Calculated properties

Crystal	Symmetry	System	Method	Density of states within about 0.4 eV of the Fermi level [states/eV per atom]	Net spin moment of the cell [μB]	Largest spin moment on one atom [μB]
NbCrP	P31m	As substituting for P (next to 6 Cr and 3 Nb), 1 in 9	DFT (r2SCAN)	0.588	0.000	0.000